We ran HSE06 hybrid DFT on Co substituting for Pt in Zr2Pt2AlBi (Fdd2) (1 in 8) and found that its computed HOMO-LUMO gap is 0.000 eV.

We ran HSE06 hybrid DFT on Nb incorporated on the Hf sublattice in Hf2Ni2AlSb (Fdd2) (1 of 8 replaced) and found that its computed HOMO-LUMO gap is 0.000 eV.

We ran DFT-LDA on Se incorporated on the I sublattice in a sheet of RhClI2 (1 of 16 replaced) and found that its computed HOMO-LUMO gap is 0.348 eV.

We ran HSE06 hybrid DFT on a neutral Cu interstitial in MgCr2Te4 (Fd-3m) (28-atom cell) and found that its computed HOMO-LUMO gap is 0.000 eV, its total spin magnetic moment of the cell is 25 Bohr magnetons and its maximum local spin moment is 3.478 Bohr magnetons.

We ran DFT (PBEsol) on Ni substituting for Fe in LiFeW2O8 (C2/c) (1 in 4) (remark: not the ground state; doubtful: two programs disagree under PBEsol) and found that its computed HOMO-LUMO gap is 0.140 eV.

When YCd2BiO6 (R3) is calculated with LAK, the computed HOMO-LUMO gap is 1.747 eV.

When a neutral La vacancy (site 2 of 3) in La3LuO6 (Pm) (30-atom cell) is calculated with DD-r2SCANH, the computed HOMO-LUMO gap is 2.649 eV and the maximum local spin moment is 0.700 Bohr magnetons.

When Al substituting for Nb (3-fold site) in Ba5Nb4O15 (P-3m1) (1 in 4) is calculated with M06-2X, the computed HOMO-LUMO gap is 4.063 eV, the total spin magnetic moment of the cell is 2 Bohr magnetons and the maximum local spin moment is 0.566 Bohr magnetons.

We ran AM05 on Cd substituting for Si in diamond cubic Si (Fd-3m) (1 in 54) (remark: doubtful: the moment doesn't fit the electron count, so bands are partly filled on this k-mesh) and found that its computed HOMO-LUMO gap is 0.000 eV.

When Si substituting for Al (next to 3 P and 1 Sb) in Al5PAsSb3 (R3m) (1 in 20) is calculated with HSE06 hybrid DFT, the computed HOMO-LUMO gap is 0.000 eV.

We ran DFT (PBEsol) on neutral antisite As on the Al sublattice (site 2 of 2) in GaAl2BAs4 (R3m) (32-atom simulation cell) and found that its computed HOMO-LUMO gap is 0.000 eV.

When Zr substituting for Mo in wolframite-type MgMoO4 (P2/c) (25% Zr) is calculated with r2SCAN meta-GGA, the computed HOMO-LUMO gap is 0.563 eV.

We ran revPBE0 on Al incorporated on the Pt sublattice in BaPt (P63/mmc) (25% Al doping) (remark: doubtful: the moment doesn't fit the electron count, so bands are partly filled on this k-mesh) and found that its computed HOMO-LUMO gap is 0.000 eV, its total spin magnetic moment of the cell is 0.778 Bohr magnetons and its maximum local spin moment is 0.102 Bohr magnetons.

We ran r2SCAN+D3(BJ) on I incorporated on the S sublattice (site 3 of 3) in HfS3 (P21/m) (1 of 24 replaced) and found that its computed HOMO-LUMO gap is 0.000 eV.

When TaP (I41md) is calculated with r2SCAN0+SOC, the computed HOMO-LUMO gap is 0.046 eV.

When Ba6Ni5O15 (R32) is calculated with vdW-DF, the computed HOMO-LUMO gap is 0.152 eV.